{"formula": "adsorbate-free Ir(111)", "case": "surface Ir atom (bonded to 9 Ir, and to Ga of the adsorbate; level with the adsorbate-free surface's top heavy atom; one of 3 alike) beside reacted GaEt3 (split into C2H5Ga (on Ir) and 2 × C2H5 (on Ir)), θ = 0.98 nm⁻²", "xc": "PBEsol ΔSCF on r²SCAN+rVV10 geometries", "remark": "its lab check passed, but had no case like this; other products may be lower", "BE(Ir 4f7/2) relative to the Fermi edge with single-line experimental calibration [eV]": 60.31, "XPS chemical shift of Ir 4f7/2 from the substrate component [eV]": -0.50}